Formula  Space group  Functional  Least direct gap by QSGW [eV]
aluminum arsenate  R32, #155  QSGW  8.97